* Ca4In3 (space group R-3): r²SCAN mean imaginary part of the interband dielectric function from 800 to 2500 nm 48